| crystal | symmetry | system | functional | remark | result | measured |
|---|---|---|---|---|---|---|
| CeSbTe | - | slab cut parallel to the (001) plane, roughly 9 Å in thickness, outermost Te sites occupied by S | HSE06 | doubtful | electron affinity 4.56 eV | - |
| Mg<sub>3</sub>Nb<sub>2</sub>O<sub>7</sub>F | Cm, No. 8 | dopant pair: middle | PET-OMat-S+D3(BJ) (machine-learned potential) | doubtful: the cells may differ in a second way, such as a distortion that only some of them made, so their differences needn't come from the stated change | E<sub>int</sub> of the pair (< 0 for attraction) -0.171 eV | - |
| Ta2Co | I4/mcm | - | WC | - | DOS within ~0.4 eV of E<sub>F</sub> 0.935 states/eV per atom | - |
| Fe2Co3Ge | P-3m1 | (10-10) surface, 13.8 Å film | HSE06 | - | calculated bandgap 0.00 eV | - |
| ruthenium tantalum vanadium oxide (Ru<sub>2</sub>TaVO<sub>8</sub>) | Imm2, No. 44 | - | PBEsol | - | formation energy from the elements -1.92 eV/atom | - |
| lithium vanadium fluoride (Li<sub>2</sub>VF<sub>6</sub>) | P4<sub>2</sub>/mnm, No. 136 | - | HSE06 | doubtful | calculated maximum bandgap in the neighbourhood of the Fermi energy 3.437 eV | - |
| Ga8TeSe4S3 | P3m1 | Sn substituting for Ga (site 1 of 8), 1 in 24 | r²SCAN+rVV10 | doubtful | calculated maximum bandgap in the neighbourhood of the Fermi energy 0.315 eV; calculated highest occupied to lowest unoccupied eigenvalue gap 0.000 eV | - |
| TiAu2 | I4/mmm | Ge substituting for Ti, 1 in 9 | SevenNet-l3i5 (machine-learned potential) | - | energy of substitution 1.61 eV | - |
| ordered K<sub>0.5</sub>Na<sub>0.5</sub>CuTe | P-3m1, No. 164 | - | SCAN+rVV10 | doubtful: it includes the strain energy of another functional's geometry | formation energy from the elements -0.60 eV/atom | - |
| Ba2EuTaO6 | #87 | S substituting for O (S_O) (6-fold site), substituted fraction x = 1/18 | r2SCAN | - | spin polarization P close to the Fermi level 99.26 %; total magnetic moment per cell 18 Bohr magnetons | - |
| Al<sub>3</sub>B<sub>5</sub>N<sub>5</sub>P<sub>3</sub> | Cm, No. 8 | neutral B self-interstitial, 32-atom cell, chemical potentials of the pure elements | rVV10 | doubtful | formation energy 1.04 eV | - |
| NaBe4As3 | R-3m | neutral Na vacancy, 32-atom cell | SCAN | - | calculated maximum bandgap in the neighbourhood of the Fermi energy 0.695 eV; calculated highest occupied to lowest unoccupied eigenvalue gap 0.000 eV | - |
| 8H-ZnS | - | - | HSE06 | - | calculated maximum bandgap in the neighbourhood of the Fermi energy 3.402 eV; calculated highest occupied to lowest unoccupied eigenvalue gap 3.402 eV | band gap 3.83 eV (8H) |
| cobalt nickel arsenide (Co<sub>2</sub>Ni<sub>3</sub>As<sub>2</sub>) | - | slab cut parallel to the (010) plane, thickness ≈ 11 Å, indices referred to the ordered cell, Fe substituted for the outermost Co | PBEsol | - | mean nearest-neighbour (NN) spacing 2.297 Å; z<sub>max</sub> − z<sub>min</sub> of the atomic positions 10.36 Å; distance from a substituent to the closest unsubstituted atom of the slab 2.303 Å | - |
| intermetallic Pt<sub>3</sub>Pd | P6<sub>3</sub>/mmc, No. 194 | (0001) surface, film 4.6 angstroms in thickness | HSE06 | doubtful: it includes the strain energy of another functional's geometry | surface energy γ 1.35 J m-2 | - |
| calcium rhodium aluminum silicide (Ca<sub>2</sub>Rh<sub>4</sub>AlSi<sub>3</sub>) | C222, No. 21 | substitutional In on the Si site (4-fold site), 1/9 substitution | r2SCAN | - | cell parameter a 5.839 Å; cell parameter along the b axis 5.827 Å; unit-cell parameter c 10.08 Å; ⟨d<sub>NN</sub>⟩ (dopant site, 4-fold coordination) 2.680 Å; lattice volume change on a per-atom basis 1.915 % | - |